Simulation summary

1. Ba2Pd4GaSb3 [P-4m2], neutral Ba vacancy, 30-atom cell: r²SCAN near-Fermi-level density of states (DOS, window half-width ≈ 0.4 eV) 0.521 states/eV per atom
2. YScB4 [P6/mmm, hexagonal]: GGA-PBEsol near-Fermi-level density of states (DOS, window half-width ≈ 0.4 eV) 0.317 states/eV per atom
3. Ti5Mo [P-1, triclinic]: GGA-PBEsol near-Fermi-level density of states (DOS, window half-width ≈ 0.4 eV) 1.296 states/eV per atom
4. Ag5Se4 [I4/m]: r²SCAN near-Fermi-level density of states (DOS, window half-width ≈ 0.4 eV) 0.487 states/eV per atom
5. CrB-type yttrium monosilicide [Cmcm, orthorhombic], lanthanum substitutional on yttrium (La_{Y}), 1 in 16: HSE near-Fermi-level density of states (DOS, window half-width ≈ 0.4 eV) 0.427 states/eV per atom
6. La4Rh [I4_1/amd, tetragonal], calcium substitutional on lanthanum (Ca_{La}), 1 in 24: r2SCAN+SOC near-Fermi-level density of states (DOS, window half-width ≈ 0.4 eV) 1.149 states/eV per atom
7. HfMoGe [P31m, trigonal], zirconium substitutional on hafnium (Zr_{Hf}), 1 in 9: r²SCAN near-Fermi-level density of states (DOS, window half-width ≈ 0.4 eV) 0.834 states/eV per atom
8. Ba2CuO3 [Immm, orthorhombic], molybdenum substitutional on copper (Mo_{Cu}), 1 in 5: r²SCAN near-Fermi-level density of states (DOS, window half-width ≈ 0.4 eV) 0.187 states/eV per atom